Computed values

[r²SCAN] K2CdCl4 (space group C2/m), Se substituting for Cl (next to 2 Cd), 1 in 16: calculated largest E_g near the Fermi energy = 2.427 eV, calculated energy of the lowest unoccupied state relative to the highest occupied state = 1.106 eV
[HISS] NaBaGaF6 (space group P312): calculated largest E_g near the Fermi energy = 9.593 eV, calculated energy of the lowest unoccupied state relative to the highest occupied state = 9.593 eV